1. magnesium gallium germanide (Mg2GaGe) (C2): BEEF-vdW average DOS within approximately ±0.4 eV of the Fermi level 0.232 states/eV per atom
2. dizirconium silicide (Zr2Si) (I4/mcm): hybrid DFT (HSE06) average DOS within approximately ±0.4 eV of the Fermi level 0.354 states/eV per atom, maximum phonon frequency at Γ (simulation cell) 338.3 cm^-1
3. elemental tin (Sn) (Fmmm): DFT (r2SCAN) average DOS within approximately ±0.4 eV of the Fermi level 0.523 states/eV per atom, maximum phonon frequency at Γ (simulation cell) 71.65 cm^-1, direction-averaged Drude plasma frequency 11.35 eV, ⟨ρλ⟩ (orientational average) 6.226 10⁻¹⁶ Ω m²
4. Ce4Ge3Mn4Si (I4mm): DFT (PBEsol) average DOS within approximately ±0.4 eV of the Fermi level 2.066 states/eV per atom